Mo(N(CH3)2)* on Mo(110)
functional: rev-vdW-DF2
nearest-neighbor distance from adsorbate Mo to surface Mo: 2.41 Å
shortest adsorbate-to-substrate N–Mo bond distance: 2.21 Å
length of the Mo–N bond in the adsorbed state: 2.14 Å
length of the C–N bond in the adsorbed state: 1.47 Å

MoCl adsorbed on Mo/N-terminated β-Mo2N(001)
functional: rev-vdW-DF2
nearest-neighbor distance from adsorbate Mo to surface Mo: 2.57 Å
length of the Mo–Cl bond in the adsorbed state: 2.28 Å